Na4ZnPCl3 (P-3m1) / r2SCAN+rVV10 with independent particles and HSE06's gap, where absorption reaches 1 per μm (remark: by direct transitions alone, 0.07 eV above the indirect gap) / photon energy at which absorption reaches 1 per μm: 2.41 eV
RbKPdTe₂ (Imm2, No. 44) / r2SCAN+rVV10 / formation energy: -0.9 eV/atom
Na₂Ca₂N (P-3m1, No. 164) / r2SCAN / volume: 29 Å³/atom
La₄Si₃ (P-1, No. 2) / r2SCAN / net magnetic moment: 0.0 μB/atom
CaPtP (P6₃/mmc, No. 194) / r2SCAN+rVV10, from the optical spectrum / plasma energy of the free electrons: 5.50 eV
Ba2PdRhN2 (Pmmm) / r2SCAN / phonon-limited resistivity at 300 K: 8 μΩ cm
Ti₂SiH (I4/mcm, No. 140) / r2SCAN / theoretical band gap: 0.0 eV
Tc₃Al (P6₃/mmc, No. 194) / PBEsol with the coupling to phonons / Sommerfeld coefficient γ: 21.41 mJ/(mol K²)